| formula | system | theory | remark | result |
|---|---|---|---|---|
| am-SiO2 with 4.1 F per nm² of surface | etch step (*O)SiF3 + Cl2(g) → *OCl + SiClF3(g) (Cl2 breaking the last Si-O back bond; once the site has reacted with 2 HF), at a site where one Si atom starts bonded to F at 1.56, F at 1.57, F at 1.57, O at 1.60 Å, 1.45 nm² cell | transition-state theory on ωB97M-V//r2SCAN+rVV10 | r2SCAN+rVV10 missed its lab check on barriers; a lower path may exist; one patch of a glass that a learned potential made; one site of one small amorphous model; the surface is metastable, as it has a lower form | log10 of the reaction rate per free site (s⁻¹) from the gas at 1 Torr and 25 °C -55.7; log10 of the reaction rate per free site (s⁻¹) from the gas at 1 Torr and 250 °C -31.1; log10 of the reaction rate per free site (s⁻¹) from the gas at 1 Torr and 600 °C -17.8; log10 of the rate constant (s⁻¹) from the adsorbed state at 25 °C -49.6; log10 of the rate constant (s⁻¹) from the adsorbed state at 250 °C -23.6 |
| Ge(100)-(2×1), with one H on each dimer atom | etch step (*Ge)2(*GeH)Ge• + C2F6(g) → (*Ge)2(*GeH)GeF + CF3(CF2)(g) (the dangling bond taking F from C2F6), 1.28 nm² cell | transition-state theory on r2SCAN+rVV10 | this method missed its lab check on barriers; semilocal DFT tends to lower or remove radicals' barriers | log10 of the reaction rate per free site in s⁻¹ from the gas phase at 1 Torr and 25 °C -15.7; log10 of the reaction rate per free site in s⁻¹ from the gas phase at 1 Torr and 250 °C -7.8; log10 of the reaction rate per free site in s⁻¹ from the gas phase at 1 Torr and 600 °C -3.4; log10 of the rate constant in s⁻¹ for reaction from the adsorbed state at 25 °C -8.3; log10 of the rate constant in s⁻¹ for reaction from the adsorbed state at 250 °C 1.0; log10 of the rate constant in s⁻¹ for reaction from the adsorbed state at 600 °C 6.0 |
| unpassivated Si(111)-2×2 with adatoms and rest atoms | etch step CF3I(g) → CF3 (on 1 Si) + I (on 1 Si) (CF3I breaking its C-I bond), 1.54 nm² cell | transition-state theory on RPBE//r2SCAN+rVV10 | not checked against measurements | log10 of the reaction rate per free site (s⁻¹) from the gas at 1 Torr and 25 °C -3.3; log10 of the reaction rate per free site (s⁻¹) from the gas at 1 Torr and 250 °C -1.1; log10 of the reaction rate per free site (s⁻¹) from the gas at 1 Torr and 600 °C 0.3; log10 of the rate constant (s⁻¹) from the adsorbed state at 25 °C 5.6; log10 of the rate constant (s⁻¹) from the adsorbed state at 250 °C 8.7 |
| β-Si3N4(0001) with 6.0 × 10¹⁴ NH2/cm² and 6.0 × 10¹⁴ NH/cm² | etch step (*N)2(*NH)TiF + HF(g) → (*N)2TiF2···*NH2 (HF adding across the Ti-N back bond (to *NH); Ti in place of the reacting Si atom), 1.50 nm² cell | transition-state theory on HSE06-D3(BJ)//r2SCAN+rVV10 with a CCSD(T) cluster correction | r2SCAN+rVV10 missed its lab check on barriers | log10 of the reaction rate per free site in s⁻¹ from the gas phase at 1 Torr and 250 °C 1.6; log10 of the reaction rate per free site in s⁻¹ from the gas phase at 1 Torr and 600 °C 2.1; log10 of the rate constant in s⁻¹ for reaction from the adsorbed state at 25 °C -0.3; log10 of the rate constant in s⁻¹ for reaction from the adsorbed state at 250 °C 5.3; log10 of the rate constant in s⁻¹ for reaction from the adsorbed state at 600 °C 8.3 |